DFT (r2SCAN) run on LaIrO4 (P21/c) (remark: the magnetic order is undecided) finished: largest site-resolved magnetic moment = 0.80 μB, μ_0M = 0.00 T, magnitude of the spin polarization at the Fermi level = 0.00 %